| Formula | Space group | System | Method | Remark | Result |
|---|---|---|---|---|---|
| interstitially incorporated N2 molecule in amorphous indium-gallium oxide (In:Ga molar ratio of 2:1) | - | - | HISS | a learned potential made the glass; not checked against measurements; a lower hop is often missed; one hop doesn't show how mobile it is | scatter (one standard deviation) among sites beside voids of the barrier for the easiest single jump of N2 to another position in charge state 0 0.66 eV |
| RhCl(CO)2 on Rh(100) | - | - | r2SCAN+rVV10//rev-vdW-DF2 | the same calculation in rev-vdW-DF2 missed its lab check; some starts fell apart, so it may be short-lived | adsorption energy E_ads (negative = bound) -4.56 eV; ΔEf (vs. Rh(s), CH4(g), H2O(g), HCl(g), H2(g)) 1.09 eV |
| amorphous mixed oxide of indium, gallium and zinc in the atomic proportions 5:1:3 | - | In atom (bonded to 6 O; 2.49 Å from the defect) at interstitial H (charge +1; as a hydroxyl; nearest metals In at 2.5 Å, In at 2.6 Å, Zn at 2.6 Å, In at 2.7 Å and Zn at 2.7 Å) | r²SCAN | not checked against measurements; a learned potential made the glass; without the cell's charged background, about 0.2 eV higher per unit of positive charge; with the core hole its sign may differ | In 1s binding energy shift in the initial-state approximation, relative to the In mean in the pristine film -0.05 eV; change in the atom's initial-state In 1s binding energy on introducing the defect -0.08 eV |
| the aqueous oxidation of the Si-Si bond of SiF3-SiH2CH3 (a cluster model of carbon-doped silicon) by H2O2 | - | 3 further explicit waters, etchant at 1 mol/L, multistep oxidation | r2SCAN-D4/SMD//B3LYP-D4 | this method missed its lab check | Gibbs energy change ΔG for forming the prereaction complex from the separated reactants at 25 °C 25.5 kJ/mol; ΔGIM relative to the sum of the isolated reactants (adduct intermediate, T = 25 °C) 24.5 kJ/mol; ΔG(TS2) vs. separated reactants (Si–O formation, Si–Si and O–O scission, H transfer, 25 °C) 22.6 kJ/mol; Gibbs free energy of the product complex relative to the separated reactants at 25 °C -534.1 kJ/mol |
| β-PbF2(111) | - | reaction Pb* + 2 F* + PMe3(g) → Pb vacancy + PbF2(PMe3)(g) at a top Pb atom (originally bonded to 7 F), 1.35 nm² cell | ωB97M-V//r2SCAN+rVV10 | not checked against measurements; the vacancy's form may be peculiar to r2SCAN+rVV10 | overall reaction energy, normalized per atom removed 1.98 eV |
| reaction Al(N(CH3)2)(acac)* → Al(N(CH3)2)* + acac* on Al/Cu-terminated θ-CuAl2(101) | - | acac: acetylacetonate | rev-vdW-DF2 | this method missed its lab check; DFT didn't follow the whole path | activation barrier relative to the adsorbed reactant 1.38 eV |
| substitutional Zn on the Ta site in amorphous Ta75Si25 | - | site-averaged | r²SCAN | a learned potential made the glass | Bader charge of Zn -0.35 e; Bader volume of Zn 14.1 Å³; μ(Zn) 0 μB; NN distance around Zn 2.46 Å |
| TiBr4 adsorbed on Al-terminated γ-TiAl(110) precovered with 8.8 CH3 per nm² | - | 1.37 nm² of surface per periodic cell | rev-vdW-DF2 | the surface itself rearranges; the layer rearranges into a lower form than its reference; the search may have missed a lower arrangement of the layer; may include a further rebuilding of the surface; the layer is metastable | net QTAIM charge on the adsorbate -0.27 e; Δφ on adsorption 0.44 eV; harmonic ν_max of the adsorbate 376 cm-1 |
| H-terminated Ge(001)-(2×1) except at the reaction site | - | reaction AlCl3(g) → AlCl2* + Cl* (dissociative adsorption) at the two atoms of one dimer (bare Ge and bare Ge), cell cross-section 2.56 nm² parallel to the surface | r2SCAN+rVV10 | - | d_Al-Ge (new bond, final state) 2.43 Å; d_Cl-Ge (new bond, final state) 2.20 Å |
| protonolysis reaction Al(CH3)(OH)2(g) + H2O(g) → Al(OH)3(g) + CH4(g) | - | - | ωB97X-D3(BJ) | - | entropy change from separated reactants to the transition state on the singlet potential energy surface at 298 K and 1 bar -150.9 J/(mol K); zero-point vibrational energy contribution to the enthalpy of activation from separated reactants along the singlet path -1.0 kJ/mol |
| indium zinc oxide (amorphous, 1 In per 5 Zn) | - | O atom (bonded to 2 In and 1 Zn; 2.64 Å from the defect) at interstitial H (charge -1; as H on metal; nearest metals Zn at 1.7 Å, Zn at 1.7 Å, Zn at 2.6 Å, In at 2.6 Å and In at 3.3 Å) | LAK on r2SCAN geometries | such values missed their lab check; a learned potential made the glass; usually not the lowest form at this charge; the sign means little, as η is near 1 | oxygen-17 quadrupolar coupling C_Q -4.49 MHz |
| near-interface V_Ge at SiO2/relaxed Si0.25Ge0.75(001) | - | depth in Si0.25Ge0.75 = 6.1 Å relative to interface 2, first-shell neighbours 3×Ge, 1×Si | HSE06 | one site in one model; one charge is only metastable; not converged with the cell's size; this method missed its lab check | Et − Ev (+1/0), Si0.25Ge0.75 -0.14 eV; (+1/0) charge transition level below the CBM of Si0.25Ge0.75 0.97 eV; ε(+1/0) − E_VBM, a-SiO2 4.23 eV; EC − Et (+1/0, a-SiO2) 3.24 eV |
| GaP | F-43m | recoiling Ga atom, bonded to 4 P, 144-atom cell at 0 K, kicked along [-1 1 0.2], 43° from pointing at a bonded neighbour, on a line that passes 0.5 Å from the Ga atom 3.8 Å ahead, one trajectory after a recoil of 13.1 eV | PBEsol on r2SCAN geometries | not checked against measurements | total formation energy of the relaxed residual defects 5.56 eV |
| amorphous mixed oxide of indium, gallium and zinc in the atomic proportions 4:1:1 | - | O atom (bonded to 1 In, 1 Ga and 1 Zn; 2.75 Å from the defect) at an O vacancy holding one H (charge -1; as H on metal; the missing O was bonded to 2 In, 1 Ga and 1 Zn; nearest metals Zn at 2.0 Å, In at 2.2 Å, In at 2.3 Å, Ga at 2.5 Å and Ga at 3.3 Å) | r²SCAN | not checked against measurements; a learned potential made the glass; it may ionize in a larger cell; metals trap two of the electrons, and in HSE06 such forms are almost never as stable as charge +1; without the cell's charged background, about 0.2 eV higher per unit of positive charge; with the core hole its sign may differ | O 1s binding energy shift in the initial-state approximation, relative to the O mean in the pristine film 0.08 eV; change in the atom's initial-state O 1s binding energy on introducing the defect 0.22 eV |
| amorphous Ga-Zn oxide (Ga:Zn = 5:1) | - | O atom (bonded to 3 Ga; to 3 Ga and 1 Zn without the defect; 3.09 Å from the defect) at an O vacancy (charge +2; the missing O was bonded to 2 Ga and 1 Zn; nearest metals Zn at 2.2 Å, Ga at 2.4 Å, Ga at 2.9 Å, Zn at 3.3 Å and Ga at 3.3 Å) | r²SCAN | not checked against measurements; a learned potential made the glass; includes a lasting rearrangement of the glass; without the cell's charged background, about 0.2 eV higher per unit of positive charge; with the core hole its sign may differ | O 1s binding energy shift in the initial-state approximation, relative to the O mean in the pristine film 0.32 eV; change in the atom's initial-state O 1s binding energy on introducing the defect -0.15 eV |
| reaction Ru(acac)2(CO)2* → Ru(CH3C(O)CC(CH3)O)(acac)(CO)2* + H* on Al-terminated RuAl(100) precovered with 11.2 H per nm² | - | 1.61 nm² cell, acac: acetylacetonate | rev-vdW-DF2 | this method missed its lab check on clean surfaces' barriers; the barrier may be far too high, as the path may not begin at the reactant's lowest pose | activation barrier relative to the adsorbed reactant 2.05 eV; transition-state destabilisation relative to the clean surface, both energies referenced to the gas (positive = less stable) 0.08 eV |
| fluorinated monoclinic HfO2(-111), with 18.3 F per nm² | - | Si atom (bonded to 3 H and Si; 2.2 Å above the adsorbate-free surface's top heavy atom) of intact adsorbed Si2H6, coverage 0.76 per nm² | r2SCAN+rVV10 | the surface is metastable, as it has a lower form | silicon–hydrogen bond length 1.48 Å; length of the Si–Si bond 2.34 Å |
| IrF6(ads) → IrF5(ads) + F(ads) on Ir(111) at a B precoverage of 21.3 nm⁻² | - | 1.03 nm² of surface per periodic cell | RPBE//rev-vdW-DF2 | the surface itself rearranges; the search may have missed a lower arrangement of the layer; it binds differently on the clean surface | transition-state destabilisation relative to the clean surface, both energies referenced to the gas (positive = less stable) -3.04 eV |
| 4H-silicon carbide | - | pair made of a nitrogen interstitial and a sulfur substitutional on carbon, 4H polytype, charge 0, spin 1/2, on the hexagonal site of C, about C1 symmetry, nucleus: C with 4 Si at 1.86 to 1.90 Å, 1.86 Å from the atom with the most spin | r2SCAN on HSE06 geometries | this charge is never the stable one; rough, as it's sensitive to the k-mesh; in a test radical the isotropic part was over 25% off the all-electron value | isotropic ¹³C hyperfine coupling constant 30.9 MHz; dipolar ¹³C hyperfine coupling constant T (A∥ = a_iso + 2T) 2.10 MHz |
| Si vacancy with added 2 H near the interface of HfO2/SiO2 on Si0.75Ge0.25(001) strained to Si | - | 3.1 Å into Si0.75Ge0.25 from interface 1 (top (001) face of Si0.75Ge0.25, in contact with SiO2) | r²SCAN | one site in one model; the defect moves or rebonds away from this site; not checked against measurements | passivation energy ΔE_pass w.r.t. molecular H2 at EF − E_VBM = Eg/2 in Si0.75Ge0.25 (< 0 if exothermic) -1.54 eV |
| one Ca atom on free-standing monolayer 1H-MoSe2 with one Mo vacancy | - | - | r2SCAN+rVV10 | not checked against measurements; a trap on the path costs more to leave; leaving the opening costs more | through-sheet diffusion barrier from where the atom lands 0.37 eV |
| interstitial H near the interface of Al2O3 on In-terminated InP(001) | - | 0.7 Å into the amorphous Al2O3 from interface 2, the lower cation-terminated (001) face of InP against Al2O3, bonded to 1 O at charge +1, bonded to 1 In at charge -1, Fermi level at the VBM of InP, against H2 molecules | HSE06 | one site in one model; the H stays a proton, with its electrons on the stack's own atoms; not checked against measurements | formation energy for a defect charge of 0 0.89 eV |
| CH2 on Si-terminated NbSi2(10-12) with 11.7 preadsorbed Si atoms per nm² | - | 1.53 nm² of surface per periodic cell | rev-vdW-DF2 | the layer has a lower arrangement that the search missed | d_min(C–Si), adsorbate C to surface Si 1.90 Å; adsorbate C–H bond length 1.10 Å |
| borosilicate glass (BSG) with 4 B atoms per 15 Si atoms (Si30B8O72 cell) | - | one N2 molecule, at one cell's bottleneck, in a ring of 6 Si, 2 B and 8 O atoms, centred 1.99 Å from the nearest atom of the undisturbed glass, closest contact N to O 2.64 Å | r2SCAN on r2SCAN+rVV10 geometries | not checked against measurements; the glass is a bond-switching model | permeation energy barrier ΔE_perm (top of the easiest pathway through the glass, with the free gas as zero) 0.96 eV; percolation barrier for diffusion through the glass, measured from the deepest site 1.07 eV |
| gaseous Zn(NHtBu)2 | - | name: bis(tert-butylamido)zinc | binary-encounter-Bethe (BEB) theory on G0W0 levels//ωB97X-D3(BJ) | not checked against measurements | σ_ion (total, electron impact, 10 eV) 0.595 Å²; σ_ion (total, electron impact, 12 eV) 1.40 Å²; σ_ion (total, electron impact, 15 eV) 4.44 Å²; σ_ion (total, electron impact, 20 eV) 11.1 Å²; σ_ion (total, electron impact, 30 eV) 20.9 Å²; σ_ion (total, electron impact, 50 eV) 29.2 Å² |
| the gas-phase protolysis Ru(CH2CHCH2)2(cod) + HI → Ru(CH2CHCH2)(cod)I + CH3CHCH2 | - | cod: 1,5-cyclooctadiene | ωB97X-D3(BJ) | - | molar entropy of the transition structure for elementary step 1 of 2 on the singlet PES relative to the separated reactants (298 K, 1 bar) -144.9 J/(mol K); zero-point correction to the barrier measured from the separated reactants for step 1 of 2 on the singlet pathway 2.8 kJ/mol |
| (001)-oriented SrTiO3/SrZrO3 perovskite superlattice | - | alternating 1 and 3 cation layers, stress-free, SG Pc (No. 7), pseudocubic a ≤ b | PBEsol on r2SCAN+rVV10 geometries | not checked against measurements | mean Born dynamical charge of zirconium in the a direction 5.96 e; mean Born charge of zirconium in the b direction 5.96 e; mean Z*cc(Zr) 6.15 e; mean Born dynamical charge of oxygen in the a direction -2.78 e; mean Born charge of oxygen in the b direction -2.78 e; mean Z*cc(O) -2.85 e |
| polar orthorhombic (Pca21) ZrO2 with Ca on 6.25% of the cation sites and compensating vacancies on 3.12% of the O sites | - | clamped to the polar phase's (001) plane at 0% biaxial strain, in its own lowest orientation, one quasi-random Zr30Ca2O62 cell | r2SCAN+rVV10 | not checked against measurements; the best-oriented polar phase is strongly distorted | theoretical band gap (counting any defect levels) 4.22 eV |
| CoSi (cobalt monosilicide) | P2_13, No. 198 | bound H–vacancy pair, with the vacancy on the Co site,, H coordination: 2 Co + 1 Si | PBEsol on rescaled r2SCAN geometries | not checked against measurements | interstitial H–vacancy binding energy without zero-point correction (positive = attractive) 0.24 eV; Eb(H–vacancy) for interstitial H (positive = bound, incl. r²SCAN ZPE) 0.26 eV |
| Mo2C (dimolybdenum carbide) | Pbcn, No. 60 | B(i) diffusion, highest-energy TS for 3D migration, B coordination: 1 C + 2 Mo | r²SCAN | - | shortest boron-carbon distance 1.58 Å; shortest boron-molybdenum distance 1.96 Å; d(B–nearest ideal Mo site) 1.53 Å; jump length of B 1.84 Å |
| pristine copper (111) substrate | - | N atom (bonded to 2 C and Si) of intact adsorbed SiH2(NMe2)2, coverage 1.14 × 10¹⁴ cm⁻² | PBEsol ΔSCF on r2SCAN+rVV10 geometries | its lab check passed, but had no case like this; the hole is probably overscreened in this small cell | N 1s binding energy (referenced to the Fermi level, calibrated to one measured line) 398.75 eV |
| carbon interstitial (C_i) in the vicinity of the Al2O3–4H-SiC(0001) interface | - | 2.8 Å into the amorphous Al2O3 from interface 1, the Si face, (0001), of 4H-SiC against Al2O3, bonded to 1 Al + 2 O at charge +2, bonded to 2 Al + 1 H + 1 O at charge -2 | TASK | one site in one model; its rebonding leaves an atom further out short of a bond; the defect moves or rebonds away from this site; the same calculation in HSE06 missed its lab check | effective U for charge state 0 1.02 eV; effective U for charge state -1 0.86 eV |